Computed values

[MACE-MPA-0 (machine-learned potential)] Ga₂Al₂B₂Sb₅P [C2]: formation energy = 0.07 eV per atom